Computed values

Formula & Space group & Case & expt. & Method & Remark & Result \\
\hline
Y5B & R-3m & - & - & GGA-PBEsol & without LO-TO splitting & highest zone-center phonon frequency 430 cm-1 \\
AcCs2LaOS3 & Pm & - & - & GGA-PBEsol & - & static dielectric constant 15.2 \\
KLaSe2 & P-3m1 & - & - & DFT-LDA & - & mean electron effective mass 0.84 m_e \\
In3P2Sb & I-4m2 & - & - & r²SCAN & doubtful: the gap is so narrow that the bands may be inverted & hole mass (harmonic mean over directions) 0.076 m_e \\
CoRuF6 & R-3 & at 3 GPa & - & GGA-PBEsol & - & lowest optical phonon at the zone centre (negative if imaginary) 152.1 cm⁻¹ \\
F6HHfNa & P1 & - & - & HSE & - & formation energy -3.19 eV/atom \\
SSeTlY & P-6m2 & -2.4% uniaxial deformation along [0001] & - & r²SCAN & - & lowest optical phonon at the zone centre (negative if imaginary) 35.97 cm⁻¹; mean electronic relative permittivity 6.944; long-wavelength refractive index (mean over directions) 2.635; birefringence (extraordinary less ordinary index) 0.103 \\
O3PdSe & P2_1/m & -0.8% isotropic strain within the (001) plane & - & rVV10 & without LO-TO splitting & highest zone-center phonon frequency 704 cm-1 \\
F2SeTh & Pmmn & - & - & HSE & - & computed smallest direct gap 3.351 eV \\
NbPt4V3 & I4/mmm & - & - & r²SCAN & without LO-TO splitting & highest zone-center phonon frequency 263 cm-1 \\
CuNb3 & Pm-3n & - & - & PET-OMAD-S (machine-learned potential) & without LO-TO splitting & highest zone-center phonon frequency 213 cm-1 \\
AlGaNb2O8 & Cm & - & - & vdW-DF-cx+U & - & computed smallest direct gap 3.760 eV \\
VWCN & Amm2 & - & - & PBEsol+DMFT & - & largest lasting moment of a d shell in the paramagnet 0.086 μB; largest instantaneous moment of a d shell 1.724 μB; mass enhancement of the quasiparticles 1.149 \\
S & P3_221 & -0.75% uniaxial deformation along [0001] & - & r²SCAN+D3(BJ) & - & energy relative to the unstrained cell 0.560 meV/atom; uniaxial stress, positive in tension -1.031 GPa \\
MnCd3Se4 & P-42m & - & - & GGA-PBEsol & - & bulk modulus 53 GPa \\
CuRu2Sc3 & P4/mmm & same cell size and shape as Ti3Ru2Cu & - & DFT-LDA & - & density of states within about 0.2 eV of the Fermi level 0.562 states/eV per atom \\
tetragonal SrTiO3 & I4/mcm & +1% uniaxial strain along [100] & unstrained SrTiO3 (Pm-3m): refractive index = 2.49 (average index); unstrained SrTiO3 (perovskite, Pm-3m): electronic permittivity = 5.2 & r²SCAN+D3(BJ) & - & mean electronic relative permittivity 5.654; long-wavelength refractive index (mean over directions) 2.378 \\
AgBS2 & I-42d & - & - & GGA-PBEsol & - & static dielectric constant 10.0 \\
MgZn2In2O6 & R3m & -2% biaxial strain in the (11-20) plane & - & r²SCAN & without LO-TO splitting & highest zone-center phonon frequency 724 cm-1 \\
Ag2LiLuP2 & P-3m1 & - & - & r²SCAN & doubtful: the gap is so narrow that the bands may be inverted & hole mass (harmonic mean over directions) 0.146 m_e \\
IrMgPtZn & F-43m & - & - & rMS-RPBEl & - & density of states within about 0.2 eV of the Fermi level 0.278 states/eV per atom; mean Fermi velocity 9.057 10⁵ m/s \\
LuCuSi & P63mc & +3% biaxial strain in the (0001) plane & - & HSE & - & computed band gap 0.00 eV \\
In2Ga3P4Sb & R3m & -0.8% biaxial strain in the (0001) plane & - & SOGGA & - & energy relative to the unstrained cell 1.501 meV/atom; mean in-plane stress, positive in tension -1.201 GPa \\
Hf2CP & P63/mmc & - & - & GGA-PBEsol & - & elastic constant C33 379.2 GPa; elastic constant C44 172.3 GPa; Poisson's ratio (Hill average) 0.223; longitudinal speed of sound in a polycrystal 5.747 km/s; transverse speed of sound in a polycrystal 3.432 km/s; elastic Debye temperature 460.6 K \\
La2O5Se & Aem2 & under 8 GPa & - & r²SCAN & - & computed band gap 3.39 eV \\
RbSeTl & R3m & - & - & r²SCAN & - & lowest optical phonon at the zone centre (negative if imaginary) 63.30 cm⁻¹; mean electronic relative permittivity 5.340; long-wavelength refractive index (mean over directions) 2.311 \\
AuCs5I4 & I4/mmm & - & - & r²SCAN & - & volume 57.2 Å³/atom \\
CsKAsH & P3m1 & - & - & MACE-MPA-0 (machine-learned potential) & - & formation energy -0.34 eV/atom \\
Cu2Nb & I4/mmm & - & - & PET-OMat-S (machine-learned potential) & - & formation energy 0.08 eV/atom \\
Lu2N & R-3m & - & - & rVV10 & - & density of states within about 0.2 eV of the Fermi level 0.769 states/eV per atom; shear modulus (Hill average) 45.52 GPa; Young's modulus (Hill average) 117.7 GPa; elastic constant C11 196.2 GPa; elastic constant C12 58.85 GPa; elastic constant C13 39.87 GPa \\
AlN2Sc & P-3m1 & - & - & AK13 & - & computed smallest direct gap 1.958 eV \\
CaTiIr2Ge & I-4m2 & - & - & r²SCAN & - & formation energy -0.75 eV/atom \\